| Compound | Symmetry | System | Functional | Remark | Result |
|---|---|---|---|---|---|
| LaMnNP | #129 | -1.5% biaxial strain in the (001) plane | PBEsol | - | strain perpendicular to the (001) plane 1.155 % |
| Ga2AsTe | #194 | - | PBEsol | - | formation energy per atom -0.14 eV per atom |
| Mg2SSe | #141 | - | revTPSS | doubtful: it includes the strain energy of another functional's geometry | formation energy per atom -1.45 eV per atom |
| Sn2MgO3 | Pmn21 | - | LAK | - | hole effective mass m_h* harmonically averaged over directions 0.553 m₀; median optical excitation energy 4.347 eV |